DFT results

We ran DFT-r2SCAN on the (0001) surface plane of Ba6Os2ON6 [R-3, #148] (outermost layer Ba3OsN3, subsurface O) and found that its surface energy is 0.46 J/m2.

We ran DFT-r2SCAN on the (001) surface plane of monoclinic BaMo2TeO9 (outermost layer O, subsurface Te) and found that its surface energy is 0.44 J/m2.

When the (112) surface plane of SrCu2Sb2 [P4/nmm, #129] (outermost layer CuSb, subsurface Sr2Cu2Sb2) is calculated with DFT-r2SCAN, the surface energy is 0.55 J/m2.

When the (10-10) surface plane of δ-Ni2Al3 (outermost layer a half-occupied layer of Al, subsurface NiAl) is calculated with DFT-r2SCAN, the surface energy is 1.99 J/m2.

We ran r²SCAN+U on the (100) surface plane of orthorhombic SmVO3 (outermost layer 2 O, subsurface Sm) and found that its surface energy is 1.49 J/m2.

When the (0001) surface plane of NiAs-type chromium monotelluride (outermost layer a half-occupied layer of Te, subsurface Cr) is calculated with DFT-r2SCAN, the surface energy is 0.61 J/m2.

When the (100) surface plane of Ta11Ru [Immm, #71] (outermost layer Ta11Ru, subsurface Ta11Ru) is calculated with DFT-r2SCAN, the surface energy is 2.65 J/m2.

We ran DFT-r2SCAN on the (001) surface plane of RbHg2 [Imma, #74] (outermost layer 2 Hg, subsurface Rb) and found that its surface energy is 0.30 J/m2.

When the (011) surface plane of Ca3Cu2O5 [Immm, #71] (outermost layer a half-occupied layer of O, subsurface Cu, O and Ca) is calculated with DFT-r2SCAN, the surface energy is 1.19 J/m2.

We ran DFT-r2SCAN on the (110) surface of Y2Ti2O7 [C2/m] (ending in O over O and Y) and found that its surface energy is 1.14 J/m2.

We ran DFT-r2SCAN on the (01-11) surface of Co2Al2Si [P-3m1] (ending in Al over Co) and found that its surface energy is 1.99 J/m2.

When the (010) surface plane of AlWO4 [Cmmm, #65] (outermost layer O, subsurface AlWO2) is calculated with r²SCAN+U, the surface energy is 1.01 J/m2.

We ran DFT-r2SCAN on the (130) surface plane of CaFeOSe [Cmc21, #36] (outermost layer O, subsurface Fe) and found that its surface energy is 0.47 J/m2.

We ran DFT-r2SCAN on the (001) surface of Ca2ZnN2 [I4/mmm] (ending in Ca over N) and found that its surface energy is 0.95 J/m2.

We ran r²SCAN+U on the (011) surface plane of ZnNi4O5 [Immm, #71] (outermost layer a half-occupied layer of Zn, subsurface O) and found that its surface energy is 1.56 J/m2.

We ran DFT-r2SCAN on the (10-10) surface of BiNiTeO6 [P-31c] (ending in Ni (out of NiTe) over 2 O, 2 O, Te (out of NiTe) and Bi2O4) and found that its surface energy is 0.71 J/m2.

When the (310) surface plane of χ-Fe5C2 (outermost layer C, subsurface Fe) is calculated with DFT-r2SCAN, the surface energy is 1.95 J/m2.

We ran r²SCAN+rVV10 on the (110) surface of La5Si2P2 [Cmce] (ending in half a plane of La over La and Si) and found that its surface energy is 1.16 J/m2.

We ran DFT-r2SCAN on the (10-12) surface plane of Li2CeP2 [P-3m1, #164] (outermost layer P, subsurface Li) and found that its surface energy is 0.66 J/m2.

When the (10-11) surface plane of YIr3B2 [P6/mmm, #191] (outermost layer a half-occupied layer of Ir, subsurface B) is calculated with DFT-r2SCAN, the surface energy is 1.94 J/m2.

When the (10-10) surface of Bi2Si3O9 [P63/m] (ending in 2 O over Bi2O2, Si, O, Si, O and 2 O) is calculated with DFT-r2SCAN, the surface energy is 0.94 J/m2.

We ran DFT-r2SCAN on the (20-1) surface plane of Ca3PtZn3 [C2/m, #12] (outermost layer Ca, subsurface Ca, Ca and Zn) and found that its surface energy is 0.55 J/m2.

We ran DFT-r2SCAN on the (110) surface plane of Cu2Si [Immm, #71] (outermost layer Cu2Si, subsurface Cu2Si) and found that its surface energy is 0.66 J/m2.

We ran DFT-r2SCAN on the (110) surface of CrIr3 [Pm-3m] (ending in half a plane of Ir over CrIr) and found that its surface energy is 3.04 J/m2.